| Formula | System | Functional | Remark | Result |
|---|---|---|---|---|
| H/Si(110) (initially one H atop each surface Si) with 0.8 × 10¹⁴ cm⁻² of added HCl | recoil ejection of H from the surface, outermost H atom with 1 H-Si bond to the surface, recoil along the outward surface normal, 1.25 nm² cell, 0 K | r2SCAN molecular dynamics | not checked against measurements | estimated kinetic energy remaining in the outward motion of H once free of the surface, given a recoil of 3.875 eV 0.11 eV; estimated kinetic energy remaining in the outward motion of H once free of the surface, given a recoil of 5.4 eV 1.68 eV |
| AlN(10-10) slab whose top Al atoms each carry one F and whose top N atoms each carry one H | recoil ejection of H from the surface, PKA: H with 1 H–N bond to the surface, depth from topmost atom: 0.64 Å, direction: outward normal, cell: 0.93 nm², temperature: 0 K | r2SCAN molecular dynamics | not checked against measurements | estimated kinetic energy remaining in the outward motion of H once free of the surface, given a recoil of 5.507 eV 0.14 eV; estimated kinetic energy remaining in the outward motion of H once free of the surface, given a recoil of 7.553 eV 2.27 eV |